Computed values

* amorphous Nb2O5, interstitial Ag, mean over sites: HSE06 hybrid DFT (remark: this method missed its lab check; a learned potential made the glass; only 3 of 6 sites gave a value; often inside a band) vertical level position in the gap measured from E$_{V}$, charge change +2 to +3 -0.08 eV, E$_{C}$ − E$_{t}$, vertical transition +2 → +3 4.35 eV
* amorphous InGaZnO4, Se on In's site, mean over sites: HSE06 hybrid DFT (remark: this method missed its lab check; a learned potential made the glass) vertical level position in the gap measured from E$_{V}$, charge change +2 to +1 1.67 eV, E$_{C}$ − E$_{t}$, vertical transition +2 → +1 1.01 eV, vertical level position in the gap measured from E$_{V}$, charge change 0 to +1 0.76 eV, E$_{C}$ − E$_{t}$, vertical transition 0 → +1 1.93 eV